First-principles data

## β-cobalt aluminide, (110) facet, 12.0 Å slab
DFT (PBEsol) results
specific surface energy: 2.41 J m⁻²